Calculated properties

We ran r2SCAN-L on YAuCu (I4mm, tetragonal) and found that its density of states N(E) averaged over approximately EF ± 0.2 eV is 0.380 states/eV per atom and its average band velocity magnitude at EF is 6.099 10⁵ m/s.
When Pd₃HgO₆ (Cmmm, orthorhombic) is calculated with GGA-PBEsol, the E_f is -0.52 eV/atom.
We ran PET-OMat-S (machine-learned potential) on Hg₅Se₄Te (R3m, rhombohedral) (on the lattice of Cd5Se4Te) (remark: without LO-TO splitting) and found that its highest Γ-point phonon frequency is 169 cm-1.
We ran GGA-PBEsol on Mg₇Se₃Te₄ (R3m, rhombohedral) and found that its E_f is -0.97 eV/atom.